Calculated properties

hexagonal Mn₂Cs₃H₉ (P6₃/mmc, no. 194) was studied in r²SCAN shifted to the HSE06 gap, where its n(0) equals 1.82, its optical permittivity ε_opt equals 3.31, its refractive index at 589 nm equals 1.97, its long-wavelength birefringence equals 0.307, its Δn at 589 nm equals 0.564 and its direct-transition absorption onset at α = 1 × 10⁴ cm⁻¹ equals 2.48 eV.

Within r²SCAN shifted to the HSE06 gap, triclinic TlPdS₂O₈ (P1̄, no. 2) is found to have a n(0) of 2.01, an optical permittivity ε_opt of 4.03, a refractive index at 589 nm of 2.16, a long-wavelength birefringence of 0.135, a Δn at 589 nm of 0.169 and a direct-transition absorption onset at α = 1 × 10⁴ cm⁻¹ of 2.44 eV.

monoclinic K₂RbGeF₈ (P2/m, no. 10) was studied in r²SCAN shifted to the HSE06 gap, where its n(0) equals 1.43, its optical permittivity ε_opt equals 2.05, its refractive index at 589 nm equals 1.44, its long-wavelength birefringence equals 0.125, its Δn at 589 nm equals 0.150 and its νd equals 42.

Within r²SCAN+U shifted to the HSE06 gap, CaNi2(P2O7)2 (P1) is found to have a n(0) of 2.29, an optical permittivity ε_opt of 5.26, a refractive index at 589 nm of 1.58, a long-wavelength birefringence of 1.130, a Δn at 589 nm of 0.827 and a direct-transition absorption onset at α = 1 × 10⁴ cm⁻¹ of 1.12 eV.

monoclinic Ti₂Si₂O₇ (C2/m, no. 12) was studied in r²SCAN+U shifted to the HSE06 gap, where its n(0) equals 1.83, its optical permittivity ε_opt equals 3.33, its refractive index at 589 nm equals 1.86, its long-wavelength birefringence equals 0.061, its Δn at 589 nm equals 0.064 and its νd equals 35.

Within r²SCAN shifted to the HSE06 gap, tetragonal Eu₂SiO₃Cl₂ (I4/m, no. 87) is found to have a n(0) of 1.79, an optical permittivity ε_opt of 3.20, a refractive index at 589 nm of 1.83, a long-wavelength birefringence of 0.023, a Δn at 589 nm of 0.020 and a νd of 24.

rhombohedral Mg₂PH (R3̄m, no. 166) was studied in r²SCAN shifted to the HSE06 gap, where its n(0) equals 2.19, its optical permittivity ε_opt equals 4.79, its refractive index at 589 nm equals 2.32, its long-wavelength birefringence equals 0.209, its Δn at 589 nm equals 0.266 and its νd equals 13.

Within r²SCAN shifted to the HSE06 gap, rhombohedral LiBiC₂O₆ (R3̄, no. 148) is found to have a n(0) of 1.91, an optical permittivity ε_opt of 3.67, a refractive index at 589 nm of 1.96, a long-wavelength birefringence of 0.235, a Δn at 589 nm of 0.254 and a νd of 30.

monoclinic C₁₅H₁₆N₂O₆ (P2₁, no. 4) was studied in r²SCAN+rVV10 shifted to the HSE06 gap, where its n(0) equals 1.66, its optical permittivity ε_opt equals 2.77, its refractive index at 589 nm equals 1.69, its long-wavelength birefringence equals 0.143, its Δn at 589 nm equals 0.157 and its νd equals 38.

Within r²SCAN+rVV10 shifted to the HSE06 gap, Cu2MoSe4 (P-42m) is found to have a n(0) of 2.91, an optical permittivity ε_opt of 8.47, a refractive index at 589 nm of 3.65, a long-wavelength birefringence of 0.249, a Δn at 589 nm of 0.416 and a direct-transition absorption onset at α = 1 × 10⁴ cm⁻¹ of 1.95 eV.

Within r²SCAN+rVV10 shifted to the HSE06 gap, triclinic C₆H₁₆N₂O₁₀Te₂V₂ (P1̄, no. 2) is found to have a n(0) of 1.88, an optical permittivity ε_opt of 3.52, a refractive index at 589 nm of 1.93, a long-wavelength birefringence of 0.122, a Δn at 589 nm of 0.146 and a νd of 25.

Sr4V4O11 (Pm) was studied in r²SCAN+U shifted to the HSE06 gap, where its n(0) equals 2.59, its optical permittivity ε_opt equals 6.70, its refractive index at 589 nm equals 3.66, its long-wavelength birefringence equals 0.232, its Δn at 589 nm equals 2.630 and its direct-transition absorption onset at α = 1 × 10⁴ cm⁻¹ equals 1.67 eV.

orthorhombic PtZn₂O₄ (Imma, no. 74) was studied in r²SCAN shifted to the HSE06 gap, where its n(0) equals 2.23, its optical permittivity ε_opt equals 4.96, its refractive index at 589 nm equals 2.31, its long-wavelength birefringence equals 0.133, its Δn at 589 nm equals 0.141 and its direct-transition absorption onset at α = 1 × 10⁴ cm⁻¹ equals 3.45 eV.

Within r²SCAN shifted to the HSE06 gap, triclinic Ta₂LaSrO₃N₃ (P1, no. 1) is found to have a n(0) of 2.59, an optical permittivity ε_opt of 6.68, a refractive index at 589 nm of 2.80, a long-wavelength birefringence of 0.340, a Δn at 589 nm of 0.478 and a direct-transition absorption onset at α = 1 × 10⁴ cm⁻¹ of 2.38 eV.

Within r²SCAN+rVV10 shifted to the HSE06 gap, SrCaPI (R3m) is found to have a n(0) of 2.32, an optical permittivity ε_opt of 5.39, a refractive index at 589 nm of 2.54, a long-wavelength birefringence of 0.000, a Δn at 589 nm of 0.040 and a direct-transition absorption onset at α = 1 × 10⁴ cm⁻¹ of 2.54 eV.

Within r²SCAN+U shifted to the HSE06 gap, monoclinic WScBa₂O₆ (C2/m, no. 12) is found to have a n(0) of 2.22, an optical permittivity ε_opt of 4.94, a refractive index at 589 nm of 2.31, a long-wavelength birefringence of 0.117, a Δn at 589 nm of 0.154 and a direct-transition absorption onset at α = 1 × 10⁴ cm⁻¹ of 1.32 eV.

Within r²SCAN+rVV10 shifted to the HSE06 gap, triclinic C₈H₁₈Cl₂N₆O₄Pt (P1̄, no. 2) is found to have a n(0) of 1.73, an optical permittivity ε_opt of 3.00, a refractive index at 589 nm of 1.76, a long-wavelength birefringence of 0.166, a Δn at 589 nm of 0.178 and a νd of 39.

K4(H3PO4)(HSO4)2(SO4) (P1) was studied in r²SCAN shifted to the HSE06 gap, where its n(0) equals 1.51, its optical permittivity ε_opt equals 2.27, its refractive index at 589 nm equals 1.51, its long-wavelength birefringence equals 0.027, its Δn at 589 nm equals 0.028 and its νd equals 88.

Within r²SCAN shifted to the HSE06 gap, monoclinic InBi₂O₄F (C2/m, no. 12) is found to have a n(0) of 2.27, an optical permittivity ε_opt of 5.15, a refractive index at 589 nm of 2.35, a long-wavelength birefringence of 0.072, a Δn at 589 nm of 0.075 and a νd of 21.

cubic ThFr₂Br₆ (Fm3̄m, no. 225) was studied in r²SCAN+rVV10 shifted to the HSE06 gap, where its n(0) equals 1.82, its optical permittivity ε_opt equals 3.32, its refractive index at 589 nm equals 1.86, its νd equals 32, its direct-transition absorption onset at α = 1 × 10⁴ cm⁻¹ equals 5.51 eV and its calculated excess of the optical onset over the energy gap equals 0.21 eV.

tetragonal MoHfGaO₆ (P4₂nm, no. 102) was studied in r²SCAN+U shifted to the HSE06 gap, where its n(0) equals 2.33, its optical permittivity ε_opt equals 5.44, its refractive index at 589 nm equals 2.49, its long-wavelength birefringence equals 0.062, its Δn at 589 nm equals 0.044 and its direct-transition absorption onset at α = 1 × 10⁴ cm⁻¹ equals 2.36 eV.

monoclinic PuLi₂Na₃O₆ (C2/m, no. 12) was studied in r²SCAN shifted to the HSE06 gap, where its n(0) equals 2.02, its optical permittivity ε_opt equals 4.07, its refractive index at 589 nm equals 2.11, its long-wavelength birefringence equals 0.051, its Δn at 589 nm equals 0.065 and its νd equals 13.

Within r²SCAN shifted to the HSE06 gap, orthorhombic RhCuKF₆ (Imma, no. 74) is found to have a n(0) of 1.59, an optical permittivity ε_opt of 2.54, a refractive index at 589 nm of 1.62, a long-wavelength birefringence of 0.028, a Δn at 589 nm of 0.027 and a νd of 25.

triclinic C₁₀H₁₆CoO₁₀ (P1̄, no. 2) was studied in r²SCAN+U+rVV10 shifted to the HSE06 gap, where its n(0) equals 1.68, its optical permittivity ε_opt equals 2.82, its refractive index at 589 nm equals 1.71, its long-wavelength birefringence equals 0.278, its Δn at 589 nm equals 0.304 and its νd equals 31.